r2SCAN meta-GGA gives a PbLa₂O₂(102) slab in I4/mmm, No. 139 a work function Φ of 2.53 eV. HSE06 hybrid DFT predicts that Ag18Bi5IrSe18 in P1 has a calculated band gap Eg of 0.79 eV. r2SCAN meta-GGA predicts that a Ti₃NiC(130) slab in Cmcm, No. 63 (ISPIN = 1) has a work function Φ of 4.11 eV. HSE06+D3 predicts that a neutral Se vacancy in DyBiSe3 in R3m (Se-rich) has a formation energy of 2.48 eV. r2SCAN meta-GGA predicts that the (01-2) surface of Ba7VW8O32 in P1 has a surface energy per unit area of 0.49 J/m^2. the study of a defect (r2SCAN+rVV10, against HSE06's band edges) predicts that interstitial F in In₄SbAs₃ in P4̄3m, No. 215 has an E_form (mid-gap Fermi level, growth conditions favoring the defect) of 0.72 eV and an interstitial formation energy at mid-gap (elemental reference) of -2.92 eV. HSE06 hybrid DFT gives Ti3SnO8 in Immm a calculated smallest direct band-gap energy Eg,dir of 3.44 eV, a calculated energy gap including spin-orbit interaction of 3.44 eV, a ρ of 5.03 g/cm³ and an E_hull (compound itself excluded from the hull) of 50 meV atom⁻¹. the study of adsorption in BEEF-vdW (on RPBE's structures) predicts that a Pd₂Te(100) slab in Pnma, No. 62 (slab: large) has a BEEF-vdW ensemble spread of the O* binding energy of 0.40 eV. r2SCAN+rVV10 gives Li2PdO3 in C2/m a magnetic moment of 0.00 μ_B/atom. r2SCAN+rVV10 gives Mg₂HgS₃ in Cc, No. 9 a heat of formation of -1.16 eV/atom. r2SCAN meta-GGA predicts that Nb₂VC₂ in C2/m, No. 12 has a ρ of 7.13 g/cm³, an E_hull (compound itself excluded from the hull) of 68 meV atom⁻¹, an energy of cohesion of 7.13 eV/atom and a DOS at EF of 0.43 per eV per atom. r2SCAN meta-GGA predicts that Zn₁₈NiW₁₇N₃₆ in P3m1, No. 156 has a calculated band gap Eg of 0.36 eV.